formula, space group, theory, remark, net magnetization [μB/atom], lab value
monoclinic Ag2Mo3Te6, C2/m, r2SCAN+rVV10, -, 0.00, -
rhombohedral BiGaSe2, R-3m, r2SCAN+rVV10, -, 0.00, -
trigonal NO5Sc6, P-3m1, DFT-r2SCAN, -, 0.00, -
rock salt mercuric sulfide, -, DFT-r2SCAN, -, 0.00, -
rhombohedral GaI6Sb, R-3, HSE06+D3, -, 0.00, -
fluorite-type LaH2, Fm-3m, DFT-r2SCAN, -, 0.00, -
monoclinic Gd5O12Sc3, P21/c, DFT-r2SCAN, the magnetic order is undecided, 0.35, -
Cs2Hf3O6(O2), C2/m, DFT-HSE06, -, 0.00, -
L12 Fe3Pt, -, DFT-r2SCAN, -, 2.34, "saturation moment per atom = 2.2 μB (Cu3Au (L1_2) type, ordered, extrapolated to 0 K, magnetization)"
orthorhombic Mo2O11P2, Fmm2, DFT-r2SCAN, -, 0.00, -
BiRuF6, R-3, DFT-r2SCAN, the magnetic order is undecided, 0.00, -
trigonal N4O2Zr9, P-3c1, DFT-r2SCAN, -, 0.00, -
tetragonal copper tungsten sulfide, P-42c, r2SCANh, -, 0.00, -
tetragonal Al2ReSi, P42/mnm, DFT-r2SCAN, -, 0.00, -
orthorhombic B12Sc5Ta2, Immm, DFT-r2SCAN, the magnetic order is undecided, 0.00, -
tetragonal As2K2Mg4Si, I4/mmm, DFT-r2SCAN, -, 0.00, -
trigonal N3TiYZr, P3m1, DFT-PBEsol, -, 0.00, -
monoclinic Cr3LaO6, C2/m, r2SCAN+U, -, 0.00, -
Zr3NbN2, Amm2, DFT-PBEsol, -, 0.00, -
monoclinic Po2Si, P21/c, DFT-r2SCAN, -, 0.00, -
CaAl2C2, Pnma, DFT-r2SCAN, -, 0.00, -
ZnSn3O7, Pmn21, DFT-r2SCAN, -, 0.00, -
rhombohedral BSe3W, R-3m, r2SCAN+rVV10, -, 0.00, -
triclinic Hf3O12Tb4, P-1, DFT-r2SCAN, 4f moments left out, 0.00, -